crystal & symmetry & system & method & remark & result \\
\hline
SiO2 on Si(001) (model 2) & - & Si atom (bonded to 2 O at 1.61 to 1.63 Å and 2 Si at 2.40 to 2.45 Å; 1.7 Å from the defect's centre; 1.3 Å into the Si from the interface) at a regular Si-Si bond with added S (charge 0; 1.6 Å into the Si from the interface) in a stack & HSE06 ΔSCF & atoms' shifts narrowly missed their lab check; one small model of the interface; the passivant doesn't stay bonded at the defect; the named bond stays whole, and another breaks; the frozen core made Si's shifts 12% too large in test molecules & ΔBE (Si 2p, same atom, with defect minus without) -0.02 eV \\
diamond cubic Si & Fd-3m & interstitial Cu, charge +1, atom: Si with 4 Si at 2.35 to 2.40 Å and 1 Cu at 2.41 Å, 2.4 Å from the defect & HSE06 ΔSCF on r2SCAN geometries & such values missed their lab check; one k-point can split like atoms by about 0.3 eV; the frozen core may make Si's shifts 10 to 20% too large & Si 2p core-level shift (CLS) referenced to the ideal bulk crystal 0.53 eV \\
N-incorporated SiO$_2$ on the polar surfaces of 4H-SiC & - & Si atom (bonded to 2 O at 1.60 to 1.63 Å, 1 N at 1.74 Å and 1 Si at 2.43 Å; 1.5 Å from the defect's centre; 1.8 Å into the amorphous SiO2 from the interface at the Si face (0001) of 4H-SiC) at an O vacancy (charge 0; 2.0 Å into the amorphous SiO2 from the interface at the Si face (0001) of 4H-SiC) in a stack & PBEsol ΔSCF on HSE06 geometries & atoms' shifts narrowly missed their lab check; one small model of the interface; the frozen core made Si's shifts 12% too large in test molecules; includes this model's interface dipole & ΔE$_B$(Si 2p) relative to the mean E$_B$ inside the 4H-SiC without the defect 1.12 eV; initial-state contribution to the Si 2p core-level shift relative to the mean line position inside defect-free 4H-SiC 0.57 eV; Si 2p CLS, final-state part (ref. mean line inside defect-free 4H-SiC) 0.55 eV \\